Simulation summary

| Formula | Case | Functional | Remark | Initial-state zinc 1s core-electron binding energy minus its mean value in the film without defects [eV] | Change in the atom's initial-state Zn 1s binding energy on introducing the defect [eV] |
|---|---|---|---|---|---|
| amorphous InGaZnO4 (cooled at 3 K/ps) | Zn atom (bonded to 4 O; 2.91 Å from the defect) (the lower in shift of 2 such) at an O vacancy holding one H (charge -1; as H on metal; the missing O was bonded to 2 In and 1 Zn; nearest metals Zn at 1.4 Å, Ga at 1.5 Å, In at 2.4 Å, Zn at 2.9 Å and Zn at 3.5 Å) | r2SCAN | not checked against measurements; a learned potential made the glass; metals trap two of the electrons, and in HSE06 such forms are almost never as stable as charge +1; without the cell's charged background, about 0.2 eV higher per unit of positive charge; with the core hole its sign may differ | 0.33 | 0.26 |